Computed values

Task: estimate the r2SCAN result for Au<sub>2</sub>Er<sub>5</sub>Sb (space group I4/mcm, No. 140).
Answer: interband imaginary permittivity ε″ at 0.5 eV 51, interband imaginary permittivity ε″ at 0.75 eV 39, interband imaginary permittivity ε″ at 1 eV 38, interband imaginary permittivity ε″ at 1.25 eV 31, interband imaginary permittivity ε″ at 1.5 eV 21 and interband imaginary permittivity ε″ at 2 eV 13